DFT results

With HSE06, we obtain for Cs3BiO3 [P213] a volume of 29.1 Å³ per atom. Calculations on Ba15LaAcSn15O48 [No. 1] with B3LYP yield a theoretical band gap of 2.89 eV. With HSE06, we obtain for NaSr4SiS4 [No. 113] a theoretical least direct gap of 1.17 eV and a theoretical band gap with spin-orbit coupling of 0.78 eV. Calculations on Ba3Sr9Bi4I12 [No. 223] with r2SCAN+rVV10 yield a formation energy of -1.71 eV per atom. Calculations on LiPt3Si6 [No. 71] with r2SCAN yield a formation energy of -0.36 eV per atom. Calculations on HgBeF4 [No. 141] with r2SCAN yield a shear modulus of 17 GPa and a Young's modulus of 46 GPa. Calculations on Fe10Pd17Al3 [No. 5] with r2SCAN yield a density of 9.66 g/cm³, an energy above competing phases of 62 meV/atom, a cohesive energy of 4.52 eV/atom and a states at Fermi level of 0.55 per eV per atom. With r2SCAN+D4, we obtain for Rh2TiTe7 [No. 59] a volume of 26.4 Å³ per atom. With r2SCAN, we obtain for AcRu2Ge2 [No. 70] a volume of 20.8 Å³ per atom. Calculations on the (01-15) surface plane of Li4IrPtGa2 [No. 160] with r2SCAN yield a surface energy of 1.01 J/m². Calculations on v_Fe^{0} in YFeGe2 [No. 11] (Fe-rich) with r2SCAN yield a formation energy of -0.16 eV. With r2SCAN, we obtain for Ag2CdO4 [No. 227] a volume of 13.7 Å³ per atom. With r2SCAN+rVV10, we obtain for Ag_i in CdIn6SnTe8Se4 [No. 1] a volume that one added Ag atom takes up of 21.5 Å³ and a change of the cell's net moment with one Ag atom added of 0.00 μB. Calculations on the (10-14) surface of BaYS2 [R-3m] with PBEsol yield a work function of 2.10 eV. Calculations on the (010) surface of ZnSiO3 [Cmme] with r2SCAN yield an ionization potential of 7.40 eV. Calculations on TbEr3Br6 [P2/m] with r2SCAN+rVV10 yield a formation energy of -1.71 eV per atom. Calculations on CsAl3Si2F18 [No. 156] with HSE06 yield a theoretical band gap of 8.69 eV. With r2SCAN, we obtain for RbLiO2 [No. 12] a theoretical least direct gap of 3.14 eV. Calculations on Sr8Ca7CuO16 [No. 69] with r2SCAN0 yield a largest atomic moment of 0.76 μB, a magnetisation of 0.02 T and a lead of parallel spins over the best other order of -1 meV per magnetic atom. Calculations on TaPt9Pb2 [No. 164] with revTPSS yield a net magnetic moment of 0.00 μB per atom. With r2SCAN, we obtain for Zr3W2Si3C [No. 193] a bulk modulus of 205 GPa. Calculations on the (10-10) surface of Cu11As [P-3m1] with r2SCAN yield a surface energy of 1.40 J/m². With r2SCAN, we obtain for Ti6RhGa [P-6m2] a density of 5.88 g/cm³, an energy above competing phases of 125 meV/atom, a cohesive energy of 4.85 eV/atom and a states at Fermi level of 0.82 per eV per atom. Calculations on GdSiBO5 [P21/c] with HSE06 yield a theoretical band gap of 7.10 eV.